Calculated properties

compound & system & theory & remark & log10 of the uptake selectivity for Mo(110) over TiO$_2$ (ratio of rates) at 250 °C & log10 of the uptake selectivity for Mo(110) over TiO$_2$ (ratio of rates) at 400 °C & log10 of the uptake selectivity for Mo(110) over TiO$_2$ (ratio of rates) at 550 °C \\
\hline
bare molybdenum(110) versus amorphous TiO$_2$, OH coverage 4.1 nm⁻² & initial uptake of MoO2Cl2 after the inhibitor butanal (100 Pa; a layer with a one-molecule gap in each cell wherever it stays), partial pressure of the precursor: 10 Pa & transition-state theory on optB88-vdW//r2SCAN+rVV10 (no better than guessing on published processes) & r2SCAN+rVV10 missed its lab check on sticking probabilities; first steps on ideal surfaces, not a film's selectivity; one patch of a glass that a learned potential made; this approach missed its lab check on selectivity; uptake on Mo(110) is rough; uptake on TiO2 is rough & 0.0 & 0.0 & -0.1 \\